DFT results

r²SCAN run on Sc5Co2Ag (Fmmm), neutral Ag-on-Co antisite, 32-atom cell finished: density of states within about 0.4 eV of the Fermi energy = 0.969 states/eV per atom